Crystal  Symmetry  Case  Functional  Remark  Result
carbon (C)  Fd-3m  Ag_C, charge +1, spin 1, about C3v symmetry, nucleus: C with 4 C at 1.53 to 1.55 Å, 2.29 Å from the atom with the most spin, mean of 3 alike  r2SCAN on HSE06 geometries  in a test radical the isotropic part was over 25% off the all-electron value  isotropic ¹³C hyperfine coupling a 13.3 MHz; axial ¹³C hyperfine coupling b (A∥ = a + 2b) 1.87 MHz
4H-silicon carbide  P6₃mc  Cl_C–B_C complex, 4H polytype, charge -1, spin 1/2, on the hexagonal site of C and the quasi-cubic site of C, about C1 symmetry, nucleus: C with 4 Si at 1.84 to 1.90 Å, 1.84 Å from the atom with the most spin  PBEsol on HSE06 geometries  -  isotropic ¹³C hyperfine coupling a 36.7 MHz; axial ¹³C hyperfine coupling b (A∥ = a + 2b) 2.00 MHz; net spin on the atom (in its Voronoi cell) 0.034 electrons